Simulation summary

Formula & Case & Method & Remark & Binding energy E_b of the molybdenum 3d5/2 level with respect to the Fermi energy after calibration to one experimental line [eV] & Mo 3d5/2 binding energy shift relative to the substrate peak [eV] & Initial-state component of the Mo 3d5/2 binding energy shift with respect to the substrate line [eV] & ΔBE_final(Mo 3d5/2) vs. substrate peak [eV] \\
\hline
Mo(110) with one threefold-site O atom per two top-layer Mo atoms (2×1 periodicity) & surface Mo atom (bonded to 2 O and 10 Mo, and to N of the adsorbate; 1.0 Å below the adsorbate-free surface's top heavy atom) beside reacted Hf(NMe2)4 (split into C6H18HfN3 (on Mo and O) and C2H6N (on Mo)), coverage = 0.89/nm2 & r2SCAN ΔSCF on r2SCAN+rVV10 geometries & its lab check passed, but had no case like this; other products may be lower & 228.40 & 0.50 & 0.55 & -0.05 \\